Computed values

With DFT-PBEsol, we obtain for α-alumina a K0 of 242 GPa. In experiments on it, the bulk modulus is 253 GPa (trigonal).
Calculations on Ba₁₅GdMnO₄₀Sc₁₅ (P1) with DFT-r2SCAN yield a K0 of 107 GPa.
With DFT-r2SCAN, we obtain for HfFeAl (Cmcm) a K0 of 130 GPa.
With DFT-r2SCAN, we obtain for As₃HfO₁₆Sc₃Si (P-4m2) a K0 of 179 GPa.